DFT results

formula & space group & system & theory & binding energy of the lowest singlet exciton by the Bethe-Salpeter equation [eV] & height of the first bright exciton above the lowest singlet [meV] & separation of the lowest singlet from the first that isn't dark [meV] & total oscillator strength of the first bright exciton [per nm³] & best-polarised oscillator strength of the first bright exciton [per nm³] & height of the lowest singlet exciton above the lowest triplet [meV] \\
\hline
P$_{8}$O$_{19}$ & Pm & gap: G0W0 & the Bethe-Salpeter equation (on r2SCAN's bands) & 1.469 & 0.000 & 0.000 & 1.36 & 4.1 & 2182.4 \\